First-principles data

substitutional iron (Fe_Ga) with additional hydrogen near the a-SiO2/a-InGaZnO4 heterointerface, 2.6 Å into the amorphous InGaZnO4 from interface 1
functional: HISS
remark: one site in one model; not checked against measurements
energy required to remove the H atom to a free neutral atom at fixed defect charge +1: 5.28 eV
energy required to remove the H atom to a free neutral atom at fixed defect charge 0: 2.75 eV
binding energy of H relative to a free H atom (positive if bound), Fermi level at midgap of amorphous InGaZnO4: 4.33 eV
H binding energy with E_F at the conduction band edge of a-InGaZnO4 (free-atom reference, positive = bound): 2.75 eV

an O vacancy with added H near the interface of amorphous HfO2 on amorphous Al2O3, 0.1 Å into the amorphous Al2O3 from interface 1
functional: HISS
remark: one site in one model; a nearby site is lower; a lower state of another sort isn't counted; not checked against measurements
energy required to remove the H atom to a free neutral atom at fixed defect charge +1: 3.78 eV

C_O + H near the a-Al2O3/bixbyite-In2O3(001) interface, 0.4 Å into the amorphous Al2O3 from interface 1
functional: DFT-HSE06
remark: one site in one model; includes a wider rearrangement of the stack; the passivant doesn't stay bonded at the defect; an unsure charge correction; not checked against measurements
energy required to remove the H atom to a free neutral atom at fixed defect charge +5: 4.68 eV
E_b vs. free H atom (E_F = E_c of bixbyite In2O3, > 0 if bound): 3.19 eV